DFT results

formula & space group & system & theory & remark & result \\
\hline
intermetallic YAg8 & I4/mmm & (1 1 0) slab, 18.6 Å film & HSE06 & - & theoretical E_g 0.0 eV \\
Mg2CuTeO6 & P1 & V_O^× (site 1 of 6), 30-atom cell & HSE06 & doubtful & theoretical largest energy gap near the Fermi level 2.349 eV \\
intermetallic LaNiIn & P31m & Zn_In, 1 in 9 & r2SCAN & - & lattice parameter along the a axis 7.559 Å; unit cell dimension c 4.014 Å; average nearest-neighbor distance at the 12-coordinate dopant site 3.114 Å; atomic volume change ΔΩ/Ω_0 -1.180 % \\
UMo2O6 & C2/m & - & PBEsol & - & density ρ 7.665 g/cm³; mean nearest-neighbour (NN) spacing 1.996 Å; lattice parameter along the a axis 9.763 Å; lattice parameter b 3.703 Å; unit cell dimension c 7.395 Å; lattice angle β of the conventional cell 121.5 degrees \\
lithium niobate-type zinc metagermanate & - & Rh_Ge, 1 in 8 & r2SCAN & - & total magnetic moment per cell 1 μ_B; largest local magnetic moment (spin contribution) 0.544 μ_B \\
lutetium trihydride & P-3c1 & Hf_Lu, 1 in 6 & BEEF-vdW & - & substitutional energy 1.3 eV \\
Sc2Ir5B2Si & P4/mbm & V_B^×, 40-atom cell & PBEsol & - & density of states within about 0.4 eV of the Fermi energy 0.268 states/eV per atom \\
Na4BaAs2 (sodium barium arsenide) & R-3m & (11-20) slab, 12.5 Å film & r²SCAN+SOC & doubtful: it includes the strain energy of another functional's geometry & surface energy per unit area 0.5 J/m^2 \\